DFT results

optB88-vdW run on IrTaGe (space group F-43m), Pt atom occupying an Ir lattice site (PtIr), 1 in 8 (remark: doubtful: it includes the strain energy of another functional's geometry) finished: substitution energy = 1.11 eV
PET-OMat-S (machine-learned potential) run on Ir₃NbY₂ (space group P6₃/mmc), Ta atom occupying an Y lattice site (TaY), 1 in 12 finished: substitution energy = 1.52 eV
r2SCAN run on InY₃N₂ (space group P6₃/mmc), Hf atom occupying an Y lattice site (HfY) (6-fold site), 1 in 18 finished: substitution energy = 0.40 eV
HSE06 run on AlGa₅N₆ (space group Pmm2), Hg atom occupying a Ga lattice site (HgGa) (site 1 of 3), 1 in 20 finished: substitution energy = 5.96 eV
r²SCAN+SOC run on Sc₅SbTe₄ (space group I4/m), Se atom occupying a Te lattice site (SeTe), 1 in 12 (remark: doubtful: it includes the strain energy of another functional's geometry) finished: substitution energy = -1.04 eV
HSE06 run on Pd5InSe (space group P4/mmm), Te substituting for Se, 1 in 4 (remark: doubtful: it includes the strain energy of another functional's geometry) finished: substitution energy = -0.34 eV
r2SCAN run on tetragonal HfSrO₃ (space group I4/mcm), Mn atom occupying a Hf lattice site (MnHf), 1 in 6 (remark: doubtful) finished: substitution energy = 5.30 eV
PBEsol run on AuLaBaTe₃ (space group Cmcm), Mn atom occupying an Au lattice site (MnAu), 1 in 6 finished: substitution energy = 0.95 eV
r2SCAN run on Sc6OsTe2 (space group P-62m), P substituting for Te, 1 in 6 finished: substitution energy = -0.47 eV
HSE06 run on MnRb₂Cl₄ (space group I4/mmm), I atom occupying a Cl lattice site (ICl) (next to 1 Mn), 1 in 16 finished: substitution energy = 0.93 eV
r2SCAN run on ordered Ge₀.₆₈₇₅Si₀.₃₁₂₅ (space group P1), C atom occupying a Ge lattice site (CGe) (site 1 of 11), 1 in 44 finished: substitution energy = 2.00 eV
HSE06 run on PdRhY₂ (space group P4/mmm), Pt atom occupying a Pd lattice site (PtPd), 1 in 8 finished: substitution energy = -0.67 eV